DFT results

When the oxidative addition (OA) reaction between gaseous Ru(dmbd)(CO)2 and HBr that produces gaseous RuH(dmbd)Br(CO)2 (dmbd: 2,3-dimethylbutadiene) is calculated with ωB97X-D3(BJ) (remark: the path may end in a higher isomer of the product), the Br-H distance (broken bond, in the product) is 4.18 Å, the Br-H Mayer bond order (broken bond, in the product) is 0.04, the Ru-Br distance (new bond in the product) is 2.60 Å, the Ru-Br Mayer bond order (new bond in the product) is 0.79, the Ru-H distance (new bond in the product) is 1.59 Å and the Ru-H Mayer bond order (new bond in the product) is 0.83.